Simulation summary

Q: What does r²SCAN+rVV10 give for Nb3Mo3AlSn (R3)?
A: The volume is 16.8 Å³ per atom.